DFT results

Crystal; Case; Functional; Remark; ⁹¹Zr principal hyperfine coupling constant of smallest magnitude [MHz]; Intermediate-magnitude principal value of the ⁹¹Zr hyperfine tensor [MHz]; Largest-magnitude principal value of the ⁹¹Zr hyperfine tensor [MHz]
monoclinic zirconium dioxide; zirconium-site beryllium (BeZr), charge -1, spin 1/2, about C1 symmetry, nucleus: Zr with 7 O at 2.03 to 2.38 Å, 2.12 Å from the atom with the most spin; HSE; "this charge is never the stable one; the isotropic part is numerically unsure by about 3 MHz; the isotropic part lacks core polarization"; 18.9; 21.5; 22.6